Task: estimate the PBE result for MgGeO3 (space group C2/m).
Answer: calculated density 4.257 g cm⁻³, nearest-neighbor distance averaged over all atoms 1.820 Å, unit-cell parameter a 12.88 Å, b-axis length 3.067 Å, unit-cell edge length c 5.845 Å and conventional unit-cell parameter β 101.6 °
In the lab, MgGeO3 (ilmenite, R-3) shows a density of 4.97 g/cm³.